First-principles data

Task: estimate the DD-PBE0 on HSE06 geometries result for N on O's site in anatase TiO2 [I41/amd] (charge +2, spin 1/2, about Cs symmetry, nucleus: Ti with 5 O at 1.84 to 1.96 Å and 1 N at 2.08 Å, 2.08 Å from the atom with the most spin) (remark: this charge is never the stable one).
Answer: A_iso(⁴⁷Ti) 2.39 MHz, titanium-47 axial hyperfine parameter b, defined by A∥ = a + 2b 0.20 MHz, quadrupole coupling constant eQV_zz/h for titanium-47 35.6 MHz and net unpaired spin inside the atomic Voronoi polyhedron -0.006 electrons